Computed values

| compound | symmetry | system | method | result |
|---|---|---|---|---|
| AlIn2Sb3 | #44 | (010)-oriented surface, 13.6 Å thick | PBEsol | electron affinity 3.94 eV |
| Pt2S3 | #12 | boron-for-sulfur substitution (site 3 of 3), substituted fraction x = 1/18 | HSE06+D3(BJ) | density of electronic states g(E) within roughly 0.4 eV on either side of the Fermi level 0.155 states/eV per atom |
| ordered Bi2S1.5Se1.5 | #26 | - | PBEsol | formation enthalpy -0.38 eV per atom |
| ZnNi4Sc5 | #123 | (101)-oriented surface, 12.4 Å thick | PBEsol | surface energy per unit area 1.93 J m⁻² |
| Ba2Ca2Ag4Te3SF4 | I4mm | - | SevenNet-l3i5 (machine-learned potential) | maximum zone-centre vibrational frequency of the computational cell 287.7 cm⁻¹; ΔE_mix vs. P4mm BaCaAg2Te2F2 and P4mm BaCaAg2S2F2 12.26 meV per atom |
| BaAu2Sn | P63/mmc | - | r2SCAN | unit cell dimension a 4.767 angstrom; unit-cell edge length c 11.32 angstrom |
| BiSb2GaTe6 | #1 | neutral tellurium-on-antimony antisite defect (site 2 of 2), periodic cell with 30 atoms | r2SCAN+rVV10 | theoretical HOMO-LUMO gap 0.000 eV |
| Al4Cr | - | film with its surfaces parallel to the (101) planes, ~12 Å slab cut parallel to {215} of the tetragonal parent structure, with In occupying the outermost Al sites | rMS-RPBEl | density of electronic states g(E) within roughly 0.2 eV on either side of the Fermi level 0.485 states/eV per atom; degree of spin polarisation around EF -13.13 %; maximum local spin moment 2.909 μB |